Computed values

At the r2SCAN meta-GGA level, ScZr2Fe9 in No. 166 shows a C11 of 246 GPa, a C12 of 76.1 GPa, a C13 of 95.3 GPa, a C33 of 264 GPa, a C44 of 70.5 GPa and a C14 of 7.6 GPa.
According to r2SCAN meta-GGA, EuAu2 in No. 74 has a site-resolved magnetic moment (Eu) of 6.83 μB.